{"compound": "(100) TaNbN2 surface", "space_group": "Imm2, #44", "system": "8.7 Å thin film", "method": "optB88-vdW", "vacuum work function [eV]": 5.0}
{"compound": "Ta3AlC2", "space_group": "P6_3/mmc, #194", "method": "PBEsol", "DOS near EF (about ±0.4 eV) [states/eV per atom]": 0.195}
{"compound": "CsCl-type CoFe", "method": "PBE", "mean Fermi speed [10⁵ m/s]": 4.173, "spin polarization near the Fermi level [%]": -51.95, "max. atomic spin moment ms [μ_B]": 2.823, "experiment": "ordered moment = 2.8 μB (for Fe, ordered alloy, approximate, neutron diffraction and magnetization)"}
{"compound": "Sr2VTaO6", "space_group": "P4/mmm, #123", "method": "PBE", "V/N [Å³/atom]": 13}
{"compound": "(100) Na4AgCl5 surface", "space_group": "Immm, #71", "system": "4.0 Å thin film", "method": "PBE", "average nearest-neighbour interatomic distance [Å]": 2.621, "distance between the top and bottom atomic planes of the slab [Å]": 7.730, "separation of the closest pair of atoms [Å]": 2.530}
{"compound": "(010) MoGeSi surface", "space_group": "Cmmm, #65", "system": "4.0 Å thin film", "method": "PBEsol", "DOS near EF (about ±0.2 eV) [states/eV per atom]": 1.279}
{"compound": "CdHgSTe", "space_group": "P3m1, #156", "system": "substitutional vanadium impurity at the Cd site, with 25% vanadium and +0.8% equibiaxial strain parallel to (0001) in the ordered crystal's frame", "method": "LDA", "remark": "doubtful: the moment doesn't fit the electron count, so bands are partly filled on this k-mesh", "net μ_spin per cell [μ_B]": 2.488, "max. atomic spin moment ms [μ_B]": 2.486}
{"compound": "Zn2Al3", "space_group": "Immm, #71", "method": "PBEsol", "V/N [Å³/atom]": 16}
{"compound": "palladium diphosphide (PdP2)", "space_group": "C2/c, #15", "system": "(001) face, 9.9 Å thin film", "method": "PBE", "vacuum work function [eV]": 5.0}
{"compound": "WTi3O8", "space_group": "Cmmm", "system": "neutral Ti vacancy (site 1 of 2), 24-atom cell", "method": "PBE", "net μ_spin per cell [μ_B]": 0.000, "max. atomic spin moment ms [μ_B]": 0.000}
{"compound": "1T-TaS2", "space_group": "P-3m1", "method": "r2SCAN+D3(BJ)", "heat of formation [eV atom⁻¹]": -1.2, "experiment": "TaS2 (phase not stated): formation enthalpy = -84.6 kcal/mol (298 K)"}
{"compound": "(010) GeSi2N4 surface", "space_group": "P2_1/m, #11", "system": "7.4 Å thin film", "method": "PBE", "electron affinity χ [eV]": 4.8}
{"compound": "Al2TaVO8", "space_group": "Cm, #8", "method": "PBEsol", "a [Å]": 12.00, "unit-cell parameter b [Å]": 3.697, "lattice parameter c [Å]": 6.393}
{"compound": "Ba3N", "space_group": "P6_3/mcm, #193", "system": "substitutional Ca impurity at the Ba site, 16.7% Ca doping", "method": "PBE", "lattice parameter c [Å]": 6.901, "average of the 2 shortest interatomic distances from the doping site [Å]": 2.398, "lattice volume change on a per-atom basis [%]": -6.005}
{"compound": "Ba2TiSnO6", "space_group": "Amm2, #38", "method": "PBEsol", "a [Å]": 8.060, "unit-cell parameter b [Å]": 5.790, "lattice parameter c [Å]": 5.815}
{"compound": "(0001) GaAlO3 surface", "space_group": "R-3, #148", "system": "8.9 Å thin film", "method": "PBE", "average nearest-neighbour interatomic distance [Å]": 1.873, "distance between the top and bottom atomic planes of the slab [Å]": 6.970, "separation of the closest pair of atoms [Å]": 1.793}
{"compound": "osbornite (titanium mononitride)", "system": "substitutional Ta impurity at the Ti site, 1 out of 16", "method": "PBE", "DOS near EF (about ±0.4 eV) [states/eV per atom]": 0.415}
{"compound": "hafnium dioxide (HfO2)", "space_group": "P4_2/nmc, #137", "system": "(100) face, 3.6 Å thin film", "method": "PW91", "ionization potential (IP) [eV]": 6.1}
{"compound": "(110) chalcopyrite copper gallium ditelluride surface", "system": "8.5 Å thin film", "method": "WC", "electron affinity χ [eV]": 3.8}
{"compound": "Ge3SnSi2N8", "space_group": "Pm, #6", "method": "PBE", "V/N [Å³/atom]": 13}
{"compound": "BaSrHf2O6", "space_group": "Fm-3m, #225", "method": "PBE", "remark": "doubtful", "heat of formation [eV atom⁻¹]": -3.4}
{"compound": "Bi2Sb2S3Te3", "space_group": "Cm", "system": "sheet, 1 layer", "method": "PBE+D3(BJ)", "average nearest-neighbour interatomic distance [Å]": 2.766, "height difference Δz between the highest and lowest atoms [Å]": 7.551, "a [Å]": 4.135, "unit-cell parameter b [Å]": 7.101}
{"compound": "KNaAl2Te4", "space_group": "I422, #97", "method": "PBEsol", "heat of formation [eV atom⁻¹]": -0.7}
{"compound": "(11-20) ScInN2 surface", "space_group": "P3m1, #156", "system": "7.1 Å thin film", "method": "PBE", "ionization potential (IP) [eV]": 4.6}
{"compound": "(001) Na3HF2 surface", "space_group": "C2/m, #12", "system": "12.7 Å thin film", "method": "HSE06@PBE", "ionization potential (IP) [eV]": 5.5}
{"compound": "Bi3SbS4Br4", "space_group": "Pm", "method": "PBE+D3(BJ)", "V/N [Å³/atom]": 27}
{"compound": "(110) cubic gallium(III) nitride surface", "system": "9.5 Å thin film", "method": "PBEsol", "electron affinity χ [eV]": 4.2, "experiment": "GaN (wurtzite, P63mc): electron affinity = 4.1 eV (298 K)"}
{"compound": "CdMg2ZnO4", "space_group": "Amm2, #38", "method": "PBEsol", "direction-averaged optical dielectric constant": 3.907, "mean long-wavelength refractive index": 1.977}
{"compound": "ZrIn3CN3", "space_group": "Pm-3m, #221", "method": "PET-OMat-S (machine-learned potential)", "V/N [Å³/atom]": 13}
{"compound": "Na2TaNbO6", "space_group": "C2, #5", "method": "MACE-MPA-0 (machine-learned potential)", "V/N [Å³/atom]": 14}
{"compound": "Ge7Si3", "space_group": "Cm", "system": "As substituting for Si (site 2 of 3), 1 in 9", "method": "PET-OMat-S (machine-learned potential)", "substitution energy E_sub [eV]": 0.2}
{"compound": "NbCo2", "space_group": "R-3m, #166", "system": "substitutional Ni impurity at the Co site (site 2 of 2), 6.25% Ni-doped, under +0.5% (111) epitaxial strain", "method": "PBEsol", "DOS near EF (about ±0.4 eV) [states/eV per atom]": 1.511}